{"compound": "initially bare Cu(111), after adsorbing 9.1 F per nm²", "system": "removal of one surface atom as Cu(g), 0.66 nm² cell", "method": "rev-vdW-DF2//r2SCAN+rVV10", "remark": "not checked against measurements; an upper bound", "ΔE_rem (minimum over sites found, any ligands supplied by the surface) [eV]": 3.80}
{"compound": "AlN(10-10), with one NH2 on each top Al and one H on each top N, after adsorbing 2.2 HCl per nm²", "system": "removal of one surface atom as NH3(g), 0.93 nm² cell", "method": "HSE06//r2SCAN+rVV10", "remark": "not checked against measurements; an upper bound", "ΔE_rem (minimum over sites found, any ligands supplied by the surface) [eV]": 0.60}